With r2SCAN+rVV10, we obtain for coherently strained Mo on Nb(110) (2 monolayers) a work function of 4.53 eV, a shortest distance from the first layer to substrate Nb of 2.78 Å, a Bader charge per atom of the first layer of -0.13 e, a magnitude of the top layer's Hirshfeld spin moment per atom of 0.00 μB and a top layer's d-band centre relative to the Fermi level of -0.03 eV.

With hybrid DFT (HSE06), we obtain for rhombohedral La₂Ir₇ (R3̄m) (r2SCAN structure) a mean Fermi velocity of 3.90 ×10⁵ m/s.